Computed values

Within PBE0-D3(BJ)/SMD//B3LYP-D4, the water-induced splitting of the Si–N linkage of Si(NH2)2(OH)-NHSiH3 (a molecular model of silicon nitride) in aqueous media (associative route in pure H₂O, 6 explicit waters in addition to the reactants) (remark: this method missed its lab check; ωB97M-V's Si-N barriers are far below those from measured etch rates) is found to have a Gibbs free energy barrier at 25 °C (largest rise from the reactants or any preceding minimum) of 43.9 kJ/mol and a decadic logarithm of the Eyring–Polanyi rate per bond in s⁻¹ at 25 °C in neat water of 5.1.
Within PBEsol on HSE06 geometries, interstitial H (charge +1; 0.6 Å into the Si from the interface; nearest its centre are H at 0.0 Å, Si at 1.6 Å and Si at 1.6 Å) in a stack of SiO2/Si(110) interface (remark: atoms' shifts narrowly missed their lab check; one small model of the interface) is found to have a defect-induced Si 2p BE shift without final-state effects (one atom 1.6 Å from the defect center, lower signed value of the 2 site types there) of 0.97 eV, a defect-induced ΔE_B(Si 2p) (initial state, one atom 1.6 Å from the defect center, higher of 2 distinct values there) of 1.04 eV, an O 1s ΔBE due to the defect (initial state, single atom, r = 2.4 Å from the defect centre) of 0.73 eV, an O 1s ΔBE due to the defect (initial state, single atom, r = 2.5 Å from the defect centre) of 0.67 eV, a Si 2p ΔBE due to the defect (initial state, single atom, r = 3.0 Å from the defect centre) of 0.48 eV and an O 1s ΔBE due to the defect (initial state, single atom, r = 3.1 Å from the defect centre) of 0.44 eV.
Within PBE0-D3(BJ)/SMD//B3LYP-D4, the aqueous Si(OH)2F-OSiH3 + HF2⁻ reaction (Si–O cleavage, SiO2 cluster model) (associative attack at 1 molar etchant, with 2 more water molecules included explicitly) (remark: this method missed its lab check; in ωB97M-V/SMD it lies below a neighboring minimum, so is no barrier from that side; the vibrations don't confirm a saddle) is found to have a G_rel of the 2nd TS (H transfer, 25 °C, reference: reactants at infinite separation) of 25.8 kJ/mol.
a single Mo adatom on 3% biaxially tensile-strained Ag(111) was studied in RPBE (remark: the same calculation in r2SCAN+rVV10 missed its lab check on metal adatoms), where its energy change on adsorbing an isolated atom on the surface (negative if bound) equals -1.444 eV.